Calculated properties

Au4Ga4SSe7 (#156); r2SCAN+D4; theoretical energy band gap 0.00 eV